In4AlPSb4 [No. 44], (1 0 0) facet, film thickness 4.4 Å by HSE => IP 5.4 eV
PdTl2F6 [No. 225], (1 1 0) facet, film thickness 12.1 Å by HSE03 => IP 8.3 eV
thallium hexafluoroarsenate (TlAsF6) [No. 148], (11-20) facet, film thickness 11.3 Å by HSE => IP 10.0 eV
palladium selenite (PdSeO3), point defect H_{O} (3-fold site) in a sheet, 1 out of 18 by HSE03 (remark: doubtful) => IP 5.6 eV
LaBrI2 [No. 11], (1 1 0) facet, film thickness 11.6 Å by r²SCAN => IP 6.7 eV
MgHg2Te3 [No. 44], (1 0 0) facet, film thickness 9.2 Å by DFT-LDA => IP 5.4 eV
AgCd2AlSe4 [No. 121], (1 0 0) facet, film thickness 12.0 Å by DFT-LDA => IP 5.9 eV
gallium vanadate (GaVO4) [No. 12], (0 0 1) facet, film thickness 6.2 Å by optB88-vdW => IP 7.2 eV
Cd2ZnSe3 [Imm2], (010) surface, 12.6 Å film by GGA-PBEsol => IP 5.6 eV
CsK4H5 [C2/m], (010) surface, 8.1 Å film by r²SCAN => IP 3.5 eV
Rb2TeO2F4 [No. 87], (1 0 1) facet, film thickness 5.1 Å by HSE => IP 7.4 eV
PbCdSnTe3 [Imm2], (010) surface, 6.3 Å film by BEEF-vdW => IP 4.5 eV
Sr3CaS4 [No. 123], (1 1 0) facet, film thickness 8.8 Å by GGA-PBEsol => IP 4.6 eV
tin(IV) selenide (SnSe2) [No. 166], nanosheet, 2-layer by r2SCAN+D3(BJ) => IP 6.3 eV
Au2BrI [No. 101], nanosheet, 4-layer by r²SCAN (remark: doubtful) => IP 3.5 eV
Ca2CdO3 [Immm], (001) surface, 20.0 Å film by HISS => IP 4.5 eV